We ran DFT-r2SCAN on interstitial Fe in AlSb (space group F-43m) (neutral, 2 unpaired electrons) and found that its shortest Fe–Al distance around Fe (×4) is 2.64 Å, its Fe–Al bond-stretching stiffness for each of the 4 Al atoms closest to Fe is 1.0 eV/Å², its shortest Fe–Sb distance around Fe (×6) is 3.11 Å and its Fe–Sb bond-stretching stiffness for each of the 6 Sb atoms closest to Fe is 0.5 eV/Å².